First-principles data

Al2RhFe (I4/mmm, No. 139)
functional: DFT-r2SCAN
mean atomic volume: 13.0 A^3/atom

Ba2Au4GaSi3 (P-4m2)
functional: DFT-r2SCAN
average atomic basin volume of barium from Bader analysis: 24.1 Å³
average atomic basin volume of gold from Bader analysis: 24.8 Å³
average atomic basin volume of gallium from Bader analysis: 16.3 Å³
average atomic basin volume of silicon from Bader analysis: 17.4 Å³